We ran LDA on Co4Cu3Ge2 (P-3m1) and found that its magnetic moment is 0.18 μB/atom.